First-principles data

When an H atom (neighbours Ga at 1.53 Å (which has 3 O); nearest O at 2.43 and 2.61 Å) at interstitial H (charge -1; as H on metal; nearest metals Ga at 1.5 Å, Ga at 2.5 Å, In at 2.5 Å, Ga at 3.0 Å and Ga at 3.2 Å) in a-InGaO (In:Ga = 1:5) is calculated with r2SCAN meta-GGA (remark: such values missed their lab check, which had only other elements; a learned potential made the glass; usually not the lowest form at this charge; includes a lasting rearrangement of the glass), the quadrupole coupling C_Q of ²H is 0.085 MHz and the field-gradient asymmetry η is 0.05.
When trimethylindium adsorbed on amorphous SiO2 with 4.1 OH per nm² (1.45 nm² cell) is calculated with rev-vdW-DF2//r2SCAN+rVV10 (remark: not checked against measurements; one patch of a glass that a learned potential made; the slab has a lower form), the molecular adsorption energy (negative if bound) is -0.62 eV.
When the reaction Hf* + 4 F* + 3 SiCl4(g) → Hf vacancy + HfFCl3(g) + 3 SiFCl3(g) at a top Hf atom (originally bonded to already come out onto the surface, 6.3 Å from its site, and has 6 F) on fluorinated m-HfO₂(1̄11), F areal density 18.3 × 10¹⁴ cm⁻² (in a rebuilt form of the surface, 1.31 nm² cell) is calculated with RPBE//r2SCAN+rVV10 (remark: r2SCAN+rVV10 missed its lab check on which materials etch; the surface has many rebuilt forms, and lower ones may exist; the surface is metastable, as it has a lower form), the overall reaction energy per atom removed is 0.32 eV.
We ran rev-vdW-DF2 on the reaction Rh(cod)(Cp)* → Rh(cod)* + (Cp)* on Rh(111) (cod: 1,5-cyclooctadiene) (remark: this method missed its lab check; the path may rise further; only an estimate, as no saddle converged) and found that its activation barrier from the adsorbed reactant is 0.47 eV and its energy of the transition state relative to the gas-phase reactant is -1.07 eV.
When a Ga atom (bonded to 4 O; 3.72 Å from the defect) at interstitial H (charge -1; as H on metal; nearest metals In at 1.8 Å, Zn at 2.1 Å, In at 2.8 Å, Ga at 3.1 Å and Zn at 3.3 Å) in a-InGaZnO₄ cooled at a rate of 270 × 10¹² K/s is calculated with LAK on r2SCAN geometries (remark: such values missed their lab check; a learned potential made the glass; usually not the lowest form at this charge; includes a lasting rearrangement of the glass), the quadrupole coupling C_Q of ⁷¹Ga is 17.5 MHz.
When the breakup of surface-bound NHN into surface-bound NH and N fragments on (101̄1)-oriented, N-terminated epsilon-phase TaN is calculated with RPBE//rev-vdW-DF2 (remark: not checked against measurements), the reaction energy (each species adsorbed separately) is -1.81 eV.
When CH₃Cl on Si-terminated RhSi(011) (MnP prototype, axes b < a < c) is calculated with rev-vdW-DF2, the zero-point energy change on adsorption is 0.02 eV, the net Bader charge on the adsorbate is 0.03 e, the work function change on adsorption (one adsorbate per 1.58 nm²) is -0.39 eV and the highest harmonic wavenumber of the adsorbate is 3089 cm-1.
When a Pt-on-Si substitution in 3C-SiC is calculated with DD-RSH-CAM, the highest stable charge is 2 e and the lowest stable charge is -1 e.
When a Sn-on-Cu substitution in theta-CuAl₂ (No. 140) is calculated with r2SCAN meta-GGA (remark: not checked against measurements), the lowest principal value of the elastic dipole (positive if it expands the crystal) is 12.2 eV, the middle principal value of the elastic dipole (positive if it expands the crystal) is 12.2 eV and the highest principal value of the elastic dipole (positive if it expands the crystal) is 18.1 eV.
When the SiBr₂I–TiSi₂(131) adsorption system (Strukturbericht C54 substrate, Si/Ti termination, Miller indices in the a < b < c setting) is calculated with RPBE//rev-vdW-DF2 (remark: the same calculation in rev-vdW-DF2 missed its lab check; some starts fell apart, so it may be short-lived), the formation energy (against HBr(g), SiH4(g), HI(g) and H2(g)) is -3.38 eV.
We ran r2SCAN meta-GGA on an O atom (bonded to 2 Ga and 2 Zn at 1.87 to 2.26 Å) in a-GaZnO (Ga:Zn = 5:1) (defect-free, quenched sample 1) (remark: such values missed their lab check; a learned potential made the glass) and found that its quadrupole coupling C_Q of ¹⁷O is 3.47 MHz and its field-gradient asymmetry η is 0.28.
We ran r2SCAN ΔSCF on r2SCAN+rVV10 geometries on a Si atom (bonded to 2 N and 2 C) of intact adsorbed SiMe2(NMe2)2 on bare monoclinic ZrO2(-111) (coverage 0.75 per nm²) (remark: its lab check passed, but had no case like this) and found that its core-level Si 2p3/2 binding energy (from the vacuum level of the adsorbate-free surface, calibrated to one measured line) is 106.76 eV.
We ran RPBE + Boltzmann transport with electron-phonon scattering on fcc La (remark: the same calculation in r2SCAN missed its lab check on Hall coefficients for a constant mean free path; the structure isn't fully relaxed; the lattice has imaginary phonons at 295 K in one or more functionals; may not be converged; the mean free path is too short for Boltzmann transport to be reliable) and found that its ordinary weak-field Hall coefficient at 295 K (negative if electron-like) is 0.009 ×10⁻¹⁰ m³/C.
When a pair of neutral Be and Kr atoms in vacuum (lowest electronic state found, head-on collision, by centre-of-mass energy) is calculated with scalar-relativistic PBE0 (remark: not checked against measurements), the distance of closest approach (at 1 eV) is 2.214 Å, the distance of closest approach (at 3 eV) is 1.749 Å, the distance of closest approach (at 10 eV) is 1.372 Å, the distance of closest approach (at 30 eV) is 1.083 Å, the distance of closest approach (at 100 eV) is 0.772 Å and the distance of closest approach (at 300 eV) is 0.532 Å.
We ran HSE06 hybrid DFT on HfNi₃ (No. 166) (r2SCAN structure) and found that its mean Fermi velocity is 5.37 ×10⁵ m/s.
We ran PBEsol on HSE06 geometries on N on Al's site in wurtzite AlN (P63mc) (charge -1, spin 1/2, about Cs symmetry, nucleus: Al with 4 N at 1.87 to 2.06 Å, 3.12 Å from the atom with the most spin, mean of 2 alike) (remark: the isotropic part lacks core polarization) and found that its isotropic ²⁷Al hyperfine coupling a is 32.9 MHz and its axial ²⁷Al hyperfine coupling b (A∥ = a + 2b) is 2.73 MHz.
When Cl substituting for Si at the coincidence interface of C54 TiSi2(001) with Ru(0001) (one solute atom per 0.79 nm², matched at 1:3 surface cells, rotated by 29.9°, Ru strained by 2% and 1.4%, with a the shortest axis and c the longest) is calculated with RPBE (remark: not checked against measurements; an idealized interface, with no sites tried inside the Ru), the segregation energy from a substitutional site in bulk TiSi2 (negative if bound) (most stable site) is -0.28 eV.
We ran r2SCAN with semicore states on an O atom (bonded to 2 In and 1 Ga at 1.85 to 2.17 Å) in amorphous In-Ga-Zn oxide (In:Ga:Zn = 3:1:2) (defect-free, quenched sample 4) (remark: such values missed their lab check; a learned potential made the glass) and found that its quadrupole coupling C_Q of ¹⁷O is 4.40 MHz.
We ran ωB97M-V/C-PCM//B3LYP-D4 on Si–Si bond cleavage by water in the presence of aqueous F⁻ in the Si model cluster Si(OH)₃-SiH₃ (3 further explicit waters, etchant at 1 mol/L, associative path) (remark: this method missed its lab check) and found that its Gibbs energy of the product complex relative to the separated reactants (25 °C) is -110.3 kJ/mol.
We ran LAK on r2SCAN geometries on crystalline InGaZnO₄ (R3m) at a substitutional Ta doping level of 1.4×10²¹/cm³ (In-site fraction 11.1%) (crystal with Ga and Zn in separate layers, periodic array of neutral dopants, at the undoped r2SCAN lattice, no spin-orbit coupling) (remark: not checked against measurements; its carriers are neither clearly free nor bound) and found that its shift of the valence band edge on doping (aligned at the host's cores) is 0.026 eV, its spectral weight kept by the valence band edge is 98 %, its share of the valence band edge on Ta is 0.0 %, its shift of the conduction band edge on doping (aligned at the host's cores) is -0.007 eV, its spectral weight kept by the conduction band edge is 98 % and its share of the conduction band edge on Ta is 1.8 %.
When (001)-oriented polar orthorhombic HfO₂ (space group Pca2_1) between short-circuited (0001)-oriented ruthenium electrodes (8 cation planes thick, hcp Ru strained to fit the film, abrupt single-domain model, polarization counted from cubic fluorite, planes counted from the interface that the polarization points away from) is calculated with r2SCAN+rVV10 (remark: not checked against measurements; the electrode is strained by up to 6.4%), the mean cation Bader charge in cation plane 1 is 2.57 e, the mean cation Bader charge in cation plane 2 is 2.66 e, the mean cation Bader charge in cation plane 3 is 2.65 e, the mean cation Bader charge in cation plane 4 is 2.66 e, the mean cation Bader charge in cation plane 5 is 2.66 e and the mean cation Bader charge in cation plane 6 is 2.66 e.
When polar o-phase HfO₂ with Zr replacing 75% of the cations plane by plane, in adjacent cation planes normal to its b axis (stress-free, Zr24Hf8O64 cell, uniform polarization reversal with oxygen crossing the cation planes, through Pbcm) is calculated with HSE06 on r2SCAN+rVV10 geometries (remark: not checked against measurements), the switching barrier is 172.8 meV per formula unit.
When Rh substituting for Ni in amorphous Ni₅₀Zr₅₀ (mean over sites) is calculated with r2SCAN meta-GGA (remark: not checked against measurements; a learned potential made the glass; only 1 site gave a value; sites were chosen for an easy hop of the host's atom), the binding energy to a neighbouring Ni vacancy (positive if they attract) is -0.07 eV and the barrier to hop into a neighbouring Ni vacancy is 0.52 eV.
We ran r2SCAN+rVV10 on SiH4 adsorbed on Si(100)-(2×1), with one H on each dimer atom (1.18 nm² cell) (remark: not checked against measurements) and found that its molecular adsorption energy (negative if bound) is -0.19 eV.